| compound | space group | method | lowest direct quasiparticle bandgap at the evGW₀ level [eV] |
|---|---|---|---|
| Rb<sub>2</sub>Te<sub>5</sub> | C2/m | evGW0 from r2SCAN | 1.33 |
| KLi2NbS4 | I-42m | evGW0 from r2SCAN | 4.07 |
| MoTeO<sub>5</sub> | Ima2 | evGW0 from r2SCAN | 4.44 |
| Rb<sub>4</sub>MgZnO<sub>4</sub> | I222 | evGW0 from r2SCAN | 5.19 |
| HAsO<sub>2</sub> | P2<sub>1</sub> | evGW0 from r2SCAN | 6.96 |
| Tl<sub>2</sub>Te<sub>2</sub>Se | Pnma | evGW0 from r2SCAN | 1.32 |